Calculated properties

We ran rev-vdW-DF2 on splitting of chemisorbed Si<sub>3</sub>H<sub>8</sub> into adsorbed SiH<sub>3</sub>SiH<sub>2</sub>SiH<sub>2</sub> and a hydrogen adatom on Si-terminated CoSi<sub>2</sub>(111) (remark: not checked against measurements; an adsorbed state has a lower form, perhaps behind a barrier; a pose with a barely broken bond is lower) and found that its ΔE<sub>r</sub> (each adsorbed species calculated separately) is -1.03 eV.
When tetragonal Hg<sub>2</sub>Cd [I4/mmm, No. 139] (cell and coordinates from the r²SCAN meta-GGA) is calculated with HSE06 + Boltzmann transport with a constant mean free path (remark: the same calculation in r2SCAN missed its lab check; the lattice has imaginary phonons at 295 K in one or more functionals; the mean Hall coefficient's sign depends on the scattering that is assumed), the ordinary Hall coefficient for B ∥ a and ω<sub>cτ</sub> ≪ 1 at 295 K (R<sub>H</sub> < 0 for electrons) is 0.613 ×10⁻¹⁰ m³/C, the R<sub>H</sub> (ordinary, B → 0, B ∥ c, T = 295 K, negative if electron-like) is 0.201 ×10⁻¹⁰ m³/C and the ordinary ⟨R<sub>H</sub>⟩ (295 K, B → 0, orientation average) is 0.476 ×10⁻¹⁰ m³/C.
We ran RPBE//rev-vdW-DF2 on the decomposition of surface-bound CH<sub>3</sub>N(CH<sub>2</sub>)NH<sub>2</sub> to surface-bound CH<sub>2</sub>N(CH<sub>2</sub>)NH<sub>2</sub> and hydrogen adatom on Ir(111) (remark: not checked against measurements) and found that its ΔE<sub>r</sub> (each adsorbed species calculated separately) is -0.16 eV.
We ran optB88-vdW//rev-vdW-DF2 on the surface reaction cyclo[CCHCH<sub>2</sub>CHCHCHCHCH](ads) → cyclo[CCCH<sub>2</sub>CHCHCHCHCH](ads) + H(ads) on Cu(111) (remark: the same calculation in rev-vdW-DF2 missed its lab check) and found that its energy barrier for the surface reaction from the adsorbed initial state is 1.15 eV.
We ran GGA-PBEsol on the P21/c monoclinic phase of ZrO<sub>2</sub> with Cr dopants at 12.5% of cation sites and charge-neutralizing O vacancies at 3.12% of sites (cell and ions relaxed to zero stress, single Zr<sub>28</sub>Cr<sub>4</sub>O<sub>62</sub> SQS cell) (remark: not checked against measurements) and found that its relative energy with respect to the ferroelectric Pca2_1 phase is -56.1 meV per formula unit.
When monoclinic (P21/c) HfO2 with Y on 6.25% of the cation sites and compensating vacancies on 1.56% of the O sites (clamped to the polar phase's (001) plane at +1% biaxial strain, in its own lowest orientation, one quasi-random Hf30Y2O63 cell) is calculated with DFT-LDA (remark: not checked against measurements), the mean static dielectric constant at fixed strain is 17.8, the static permittivity normal to the film at fixed strain, with its long axis along the film's normal and its twofold axis in the film's plane is 14.8, the mean electronic dielectric constant is 4.93, the smallest principal component of the clamped static dielectric tensor is 14.6, the median principal value of the static relative permittivity tensor, constant strain is 19.1 and the largest principal static dielectric constant at fixed strain is 19.7.
We ran DFT-LDA on 4-layer MoS<sub>2</sub> with AbA CaC AcA CbC stacking (stacking notation starts at the bottom, capitals mark anions) (remark: not checked against measurements) and found that its unit-cell parameter frozen at the single-layer value is 3.120 angstrom, its potential step (top vacuum minus bottom vacuum) is 0.0 mV and its out-of-plane polarization P_2D (positive upward) is 0.000 pC/m.
We ran r²SCAN+rVV10 on Er-doped wurtzite AlN with Er on 16.7% of cation sites (0 GPa, one Al<sub>40</sub>Er<sub>8</sub>N<sub>48</sub> quasirandom supercell, spatially uniform +P to −P switching through P6_3/mmc) (remark: not checked against measurements) and found that its polarization switching barrier is 230.9 meV per formula unit, its ΔE between final and initial polarization states, E<sub>final</sub> − E<sub>initial</sub>, with dopants kept on their original sites is 4.5 meV per formula unit and its switched charge density along c divided by two (P<sub>s</sub>) is 120.9 μC/cm².
When oxygen-vacancy–chlorine complex near the interface of an amorphous Al<sub>2</sub>O<sub>3</sub> film on amorphous InGaZnO<sub>4</sub> (within non-crystalline Al<sub>2</sub>O<sub>3</sub>, 5.1 Å from interface no. 1) is calculated with r2SCAN meta-GGA (remark: one site in one model; shallow levels aren't counted), the thermodynamically stable charge state for all Fermi levels in the gap of amorphous InGaZnO<sub>4</sub> is 1 e.
When the reaction Al(MeCp)(CH3)* → Al(CH3)* + (MeCp)* on Al/Sc-terminated Al3Sc(111) is calculated with optB88-vdW//rev-vdW-DF2 (remark: the same calculation in rev-vdW-DF2 missed its lab check; the saddle has no imaginary mode on a rigid slab), the energy barrier for the surface reaction from the adsorbed initial state is 0.13 eV.
When Hf(CH<sub>3</sub>O)<sub>4</sub> + AlH<sub>3</sub> → HfH(CH<sub>3</sub>O)<sub>3</sub> + AlH<sub>2</sub>(CH<sub>3</sub>O) (gas-phase ligand exchange) is calculated with PBE0-D3(BJ)//ωB97X-D3(BJ) (remark: not checked against measurements), the ΔH<sub>rxn</sub> at 298 K is 23.5 kJ/mol.
When O<sub>2</sub> on unpassivated InP(110) (adsorbed without dissociation, 0.68/nm²) is calculated with HSE06-D3//r²SCAN+rVV10 (remark: the same calculation in r2SCAN+rVV10 missed its lab check; a bond of the surface opens), the energy of adsorption, negative when adsorption is favorable is -0.76 eV.